Simulation summary

When Ba2Au3Si in Pmm2 is calculated with hybrid DFT (HSE06), the cell volume per atom is 28 Å^3/atom.

We ran hybrid DFT (HSE06) on Ca2LaNbO6 in C2/m and found that its calculated VBM–CBM gap is 4.5 eV.

When MoNa₂O₂S₂ in C2/c, no. 15 is calculated with HSE12s (remark: doubtful), the directionally averaged hole effective mass (harmonic mean) is 1.681 m₀.

We ran GFN1-xTB (tight binding) on Al₄GaInP₆ in P3m1, no. 156 (ε_biax = -1% in the (0001) plane) and found that its cell volume per atom is 22 Å^3/atom.

When AgLaLi₂P₂ in P3̄m1, no. 164 is calculated with DFT (LDA) (remark: without LO-TO splitting), the highest optical phonon frequency at Γ is 441 cm^-1.

We ran r2SCAN+D3(BJ)-ATM+SOC on Zr6AlGa2N3 in C2/m (remark: doubtful: it includes the strain energy of another functional's geometry) and found that its excess enthalpy over a mechanical mixture of R3̄m Zr₂GaN and R3̄m Zr₂AlN is 4.292 meV atom⁻¹.

We ran PET-MAD-S 1.6 (machine-learned potential) on Pb₃Si₂Sn₅ in Cm, no. 8 and found that its Hill shear modulus is 18.09 GPa, its E_VRH is 47.53 GPa, its isotropic Poisson ratio (VRH) is 0.314, its longitudinal sound velocity v_l (polycrystalline) is 3.258 km/s, its polycrystalline shear wave velocity is 1.698 km/s and its θ_D from elastic constants is 175.2 K.

When Ba₂GaNbO₆ in Fm3̄m, no. 225 is calculated with DD-RSH-CAM+SOC, the calculated minimum direct energy gap is 6.048 eV.

When K₂Na₂Te₄Ti in C222, no. 21 (ε_biax = -1% in the (100) plane) is calculated with MACE-MPA-0+D3(BJ) (machine-learned potential), the cell volume per atom is 36 Å^3/atom.

We ran DFT (PBEsol) on GaAl5SbAs5 in P3m1 (-4.5% biaxial strain in the (0001) plane) and found that its cell volume per atom is 22 Å^3/atom.

We ran DFT (LDA) on CaPbTe2 in R-3m and found that its calculated VBM–CBM gap is 1.3 eV.

When HfLi₂Na₂Te₄ in C222, no. 21 is calculated with DFT (r2SCAN) (remark: doubtful), the electron band mass is 1.37 m₀.